Computed values

## Cu3AsS4 (P-43m), -2.4% biaxial strain in the (001) plane, other dimensions held
BEEF-vdW results
N(E) within ~0.2 eV of E$_F$: 0.333 states/eV per atom
energy relative to the unstrained structure: 10.87 meV atom⁻¹
⟨σ$_∥$⟩ (tension positive): -3.896 GPa

## AgIn2LaBi2 (P-3m1)
HSE06 hybrid DFT results
N(E) within ~0.2 eV of E$_F$: 0.488 states/eV per atom